{"compound": "gas-phase dissociation GaMe3(PMe3) → GaMe2(PMe3) + CH3", "method": "B2GP-PLYP-D3(BJ)//ωB97X-D3(BJ)", "remark": "not checked against measurements", "bond dissociation energy D_0 [eV]": 3.21}
{"compound": "gas-phase dissociation SnHMe2 → SnMe2 + H", "method": "ωB97M-V//ωB97X-D3(BJ)", "remark": "not checked against measurements", "bond dissociation energy D_0 [eV]": 1.95}
{"compound": "vapor-phase elimination of atomic H from SiH2(SH) to give SiH(SH)", "method": "r²SCAN-D4//ωB97X-D3(BJ)", "remark": "not checked against measurements", "bond dissociation energy D_0 [eV]": 2.47}
{"compound": "vapor-phase elimination of atomic Cl from SiF2ClI to give SiF2I", "method": "r²SCAN-D4//ωB97X-D3(BJ)", "remark": "not checked against measurements", "bond dissociation energy D_0 [eV]": 4.66}
{"compound": "gas-phase dissociation i-C3F7CN → (CF3)2CCN + F", "system": "parent molecule: heptafluoroisobutyronitrile", "method": "r²SCAN-D4//ωB97X-D3(BJ)", "remark": "not checked against measurements", "bond dissociation energy D_0 [eV]": 3.90}
{"compound": "gas-phase dissociation AlMe2(OCH2CF3) → AlMe2 + OCH2CF3", "method": "B2GP-PLYP-D3(BJ)//ωB97X-D3(BJ)", "remark": "not checked against measurements", "bond dissociation energy D_0 [eV]": 5.21}
{"compound": "vapor-phase elimination of atomic F from SiFClI to give SiClI", "method": "B2GP-PLYP-D3(BJ)//ωB97X-D3(BJ)", "remark": "not checked against measurements", "bond dissociation energy D_0 [eV]": 4.69}
{"compound": "gas-phase dissociation BF3(NCMe) → BF2(NCMe) + F", "system": "NCMe: acetonitrile", "method": "CCSD(T)//ωB97X-D3(BJ)", "remark": "not checked against measurements", "bond dissociation energy D_0 [eV]": 6.01}